Computed values

Calculations on Ag9Au2Pt16 [Cm] (pair arrangement: intermediate) with r2SCAN yield a minimum distance between the two gold atoms of 3.892 Å.